Computed values

[DFT-PBEsol] Ag₃Cu₃In₂ [R3̄m], (101̄0) biaxial strain, ε = +3% (remark: doubtful): energy relative to the unstrained cell = 6.737 meV/atom
[DFT-r2SCAN] beta-SnS [Cmcm], -2% biaxial strain in the (010) plane: energy relative to the unstrained cell = 7.723 meV/atom, mean in-plane stress, positive in tension = -2.495 GPa
[PET-OMat-S (machine-learned potential)] Ni6SiGe [P4/mmm], +1% uniaxial strain along [100]: energy relative to the unstrained cell = 0.677 meV/atom, uniaxial stress, positive in tension = 1.959 GPa
[MACE-MPA-0 (machine-learned potential)] alpha-O₄Sr₂V [I4/mmm], (100) biaxial strain, ε = -0.5%: energy relative to the unstrained cell = 0.385 meV/atom, mean in-plane stress, positive in tension = -0.902 GPa
[DFT-r2SCAN] ordered Cd₀.₄Zn₀.₆S₀.₂Te₀.₈ [R3m], strained +6.75% in shear between [11̄00] and [112̄0]: energy relative to the unstrained cell = 7.184 meV/atom, shear stress = 1.108 GPa
[DFT-r2SCAN] Ruddlesden-Popper Ba₂O₄Zr [I4/mmm], strained +3% in shear between [001] and [100]: energy relative to the unstrained cell = 2.168 meV/atom, shear stress = 1.357 GPa
[DFT-r2SCAN] Ga7P4Sb3 [R3m], +0.75% biaxial strain in the (11-20) plane: energy relative to the unstrained cell = 1.028 meV/atom, mean in-plane stress, positive in tension = 1.062 GPa
[SevenNet-l3i5 (machine-learned potential)] CoGdPb₅ [P4/mmm], (001) plane strained biaxially by +2%, remaining dimensions unchanged: energy relative to the unstrained cell = 7.348 meV/atom, mean in-plane stress, positive in tension = 2.053 GPa
[DFT-PBEsol] SnGeSi6 [I-4], +1.2% biaxial strain in the (100) plane: energy relative to the unstrained cell = 2.742 meV/atom, mean in-plane stress, positive in tension = 1.680 GPa
[PET-OMat-S (machine-learned potential)] Mo2W2PdPt7 [Pmm2], +1.5% biaxial strain in the (001) plane, other dimensions held: energy relative to the unstrained cell = 12.88 meV/atom, mean in-plane stress, positive in tension = 8.621 GPa
[PET-OMAD-S (machine-learned potential)] CaGa₆Pt [P4/mmm], (001) plane strained biaxially by +1%, remaining dimensions unchanged: energy relative to the unstrained cell = 1.663 meV/atom, mean in-plane stress, positive in tension = 1.401 GPa
[DFT-r2SCAN] AuCuO [P2₁/m], (100) biaxial strain, ε = +1%: energy relative to the unstrained cell = 0.333 meV/atom, mean in-plane stress, positive in tension = 0.444 GPa
[SevenNet-0 (machine-learned potential)] BC₂V₆ [R3̄], (0001) biaxial strain, ε = -0.5%: energy relative to the unstrained cell = 0.395 meV/atom, mean in-plane stress, positive in tension = -1.161 GPa
[DFT-r2SCAN] WAlO4 [C2/m], +2.4% biaxial strain in the (001) plane: energy relative to the unstrained cell = 14.83 meV/atom, mean in-plane stress, positive in tension = 10.05 GPa
[PET-OMAD-S (machine-learned potential)] Mg₄Sn₃ [Immm], strained +3.6% in shear between [100] and [010]: energy relative to the unstrained cell = 1.181 meV/atom, shear stress = 0.459 GPa
[HISS] ordered TiFeRhGa₀.₅Al₀.₅ [P4̄m2], strained +6.75% in shear between [100] and [001]: energy relative to the unstrained cell = 32.04 meV/atom, shear stress = 11.96 GPa
[PET-OMat-S (machine-learned potential)] GeS2 [I-42d], +3% uniaxial strain along [001], other dimensions held: energy relative to the unstrained cell = 2.474 meV/atom, uniaxial stress, positive in tension = 1.032 GPa
[PET-OMat-S (machine-learned potential)] bromellite (BeO), uniaxial [11̄00] strain of -1.2%: energy relative to the unstrained cell = 1.178 meV/atom, uniaxial stress, positive in tension = -4.418 GPa
[PET-MAD-S 1.6 (machine-learned potential)] Al₃Ni₂Pt [P3m1], (101̄0) biaxial strain, ε = +0.5%: energy relative to the unstrained cell = 0.551 meV/atom, mean in-plane stress, positive in tension = 1.308 GPa
[GAM] Al₃As₆In₄N [R3m], (0001) biaxial strain, ε = +3%: energy relative to the unstrained cell = 15.54 meV/atom, mean in-plane stress, positive in tension = 3.111 GPa
[PET-OMat-S (machine-learned potential)] As₂In₄NSb [R3m], uniaxial [0001] strain of -2%: energy relative to the unstrained cell = 2.923 meV/atom, uniaxial stress, positive in tension = -1.679 GPa
[PET-OMat-S (machine-learned potential)] Ag₂HgSSnTe₃ [Cm], (010) biaxial strain, ε = -1.6%: energy relative to the unstrained cell = 2.913 meV/atom, mean in-plane stress, positive in tension = -0.903 GPa
[MACE-MPA-0 (machine-learned potential)] MgZn2O3 [P-3m1], -0.8% biaxial strain in the (0001) plane: energy relative to the unstrained cell = 1.368 meV/atom, mean in-plane stress, positive in tension = -2.763 GPa
[DFT-r2SCAN] ordered K₀.₅Na₀.₅SrCl₃ [R3], (101̄0) plane strained biaxially by -2.4%, remaining dimensions unchanged: energy relative to the unstrained cell = 6.680 meV/atom, mean in-plane stress, positive in tension = -1.281 GPa
[DFT-PBEsol] AlGa₄InN₆ [Cmmm], uniaxial [001] strain of +1.6%: energy relative to the unstrained cell = 1.812 meV/atom, uniaxial stress, positive in tension = 3.605 GPa
[HSE03] A15 CoV₃, uniaxial [110] strain of +3%: energy relative to the unstrained cell = 9.457 meV/atom, uniaxial stress, positive in tension = 8.363 GPa
[Tersoff (force field)] 87R-CSi, uniaxial [11̄00] strain of +0.75%: energy relative to the unstrained cell = 0.810 meV/atom, uniaxial stress, positive in tension = 3.347 GPa
[EAM (force field)] CoFePd₆ [P4/mmm], (001) biaxial strain, ε = -2.25%: energy relative to the unstrained cell = 8.582 meV/atom, mean in-plane stress, positive in tension = -4.544 GPa
[MACE-MPA-0 (machine-learned potential)] FeRu₂V₅ [I4/mmm], uniaxial [001] strain of -1%: energy relative to the unstrained cell = 0.994 meV/atom, uniaxial stress, positive in tension = -2.407 GPa
[TPSS] ordered PbSe₀.₅S₀.₅ [P4/mmm], (001) biaxial strain, ε = -1.5%: energy relative to the unstrained cell = 6.037 meV/atom, mean in-plane stress, positive in tension = -2.397 GPa
[PET-MAD-S 1.6 (machine-learned potential)] WSe3O12 [C2], +2% uniaxial strain along [001], other dimensions held: energy relative to the unstrained cell = 3.578 meV/atom, uniaxial stress, positive in tension = 5.810 GPa
[MACE-MPA-0 (machine-learned potential)] IrLaO₆Sb [P312], (0001) biaxial strain, ε = -3%: energy relative to the unstrained cell = 15.51 meV/atom, mean in-plane stress, positive in tension = -5.963 GPa